First-principles data

| Compound | Space group | Method | Minimum optical phonon frequency ω$_{min}$ at the Γ point (imaginary modes negative) [cm^-1] |
|---|---|---|---|
| Rb4AuCl3 | Cmmm | MACE-MPA-0 (machine-learned potential) | 34.11 |
| FePtNi | I4mm | DFT (PBEsol) | 133.9 |